## monoclinic Ga2Ni4Nd2Ca (C2/m, no. 12)
GGA-PBEsol results
average distance between Nd and its 11 nearest neighbours: 3.043 Å